Simulation summary

crystal  space group  case  method  remark  V/N [Å³ per atom]
Ti2Co7  Fmmm  -  SevenNet-l3i5 (machine-learned potential)  -  12
Ru₄PtCu₃Al₈  Amm2  -  PET-OMat-S (machine-learned potential)  -  14
Lu₃Cu₃SeS₅  P31m  -  PET-OMat-S (machine-learned potential)  -  20
Ba₄Sn  I4/m  -  r2SCAN+SOC  -  55
Mo2ZnC  R3m  -  r2SCAN  -  13
K2NiCl4  I4/mmm  -  PBEsol  doubtful  24
CaFeNiSi₂  F222  -  r2SCAN+rVV10  -  15
Rh₄CuAl₅  P4/mmm  +2.4% equibiaxial strain in (001)  r2SCAN  -  14
Mn2CoPt2Ni3  Amm2  -  PBEsol  -  12
Au₂CdSiS₃Te  Cm  -  PET-MAD-S 1.6 (machine-learned potential)  -  24
LaMn₂SiN  Cmcm  -  PBEsol  -  14
KHfTe₂  R3m  -  r2SCAN  -  31
In₂GaP₃  Immm  -  PBEsol  -  19
HfFeH  Pmma  -  PBEsol  -  11
Rb₃NbCO₈  Cm  -  HSE06  -  18
ReF6  R-3  at 2 GPa  r2SCAN+D3(BJ)  -  13